Simulation summary

a (11-20)-oriented rhombohedral Pr-Mg-Ni compound PrMg2Ni9 surface [No. 166] was studied in r²SCAN, where its vacuum work function equals 3.82 eV.
a (001)-oriented orthorhombic Pr-Pt compound Pr2Pt3 surface [No. 64] was studied in r²SCAN, where its vacuum work function equals 2.80 eV.
a (112)-oriented tetragonal yttrium silver antimonide YAgSb2 surface [No. 129] was studied in r²SCAN, where its vacuum work function equals 4.51 eV.
a (111)-oriented tetragonal pentavanadium trisilicide surface was studied in r²SCAN, where its vacuum work function equals 4.40 eV.